Calculated properties

[r²SCAN+rVV10] orthorhombic GaSeI (Pca21): electron mass parallel to the c-axis = 0.33 m_0, electron mass parallel to the b-axis = 0.56 m_0, me* along a = 0.59 m_0
[r²SCAN + SOC] tetragonal Ni3Pd12Cu (P4/mmm): magnetocrystalline anisotropy constant = -0.044 MJ/m³, magnetic anisotropy energy (MAE) = -0.021 meV per magnetic atom, spin part of the magnetisation = 0.35 T